DFT results

| Compound | Symmetry | System | Method | Remark | Result |
|---|---|---|---|---|---|
| In4Ga2PAs5 | P1 | Ti incorporated on the In sublattice (Ti_In) (site 1 of 4), substitution level 1/12 | LDA | doubtful: the moment doesn't fit the electron count, so bands are partly filled on this k-mesh | net spin moment of the cell 0.889 μB; largest spin moment on one atom 0.880 μB |
| Gd2CuO4 | I4/mmm | (100)-oriented surface, slab thickness = 3.9 Å | r²SCAN+SOC | - | electron affinity 4.91 eV |
| GeP | P-3m1 | nanosheet, 1 monolayer | rev-vdW-DF2 | - | mean distance to the nearest neighbour 2.358 Å; height between the outermost atoms 4.602 Å; lattice constant a 3.642 Å |
| Ca2AgO6At | R3 | neutral Ag vacancy (V_Ag), calculated in a cell of 40 atoms | HSE06 | doubtful | computed widest gap near the Fermi level 0.496 eV; net spin moment of the cell 0.997 μB; largest spin moment on one atom 0.187 μB |
| CaLa5S8 | I-4 | neutral Ca on the La site (Ca_La) (site 1 of 2), 28-atom supercell, elemental reference states | r²SCAN+SOC | doubtful: it includes the strain energy of another functional's geometry | formation energy -0.10 eV |
| V3WCr | C2/m | (001)-oriented surface, slab thickness = 17.5 Å | N12 | doubtful: it includes the strain energy of another functional's geometry | surface energy 3.16 J/m² |
| Sc2ZrCoCu2Al3 | Amm2 | - | HSE06 | doubtful: it includes the strain energy of another functional's geometry | formation energy -0.43 eV per atom |
| La2PtCu3Al4 | P-4m2 | Tl incorporated on the Al sublattice (Tl_Al) (site 2 of 3), substitution level 1/16 | vdW-DF3-opt1 | - | density of states within about 0.4 eV of the Fermi level 0.648 states/eV per atom |